Compound & System & Method & Remark & ¹⁷O NMR quadrupolar coupling parameter C_Q [MHz] & η$_Q$ \\
\hline
amorphous InGaZnO4 of low density (5.53 g/cm³) & O atom (bonded to 2 In, 1 Ga and 1 Zn; 3.47 Å from the defect) at an O vacancy holding one H (charge -1; as H on metal; the missing O was bonded to 2 In and 1 Zn; nearest metals Zn at 1.7 Å, In at 1.7 Å, In at 2.3 Å, Zn at 3.2 Å and In at 3.3 Å) & r²SCAN & such values missed their lab check; a learned potential made the glass; metals trap two of the electrons, and in HSE06 such forms are almost never as stable as charge +1 & -3.11 & 0.84 \\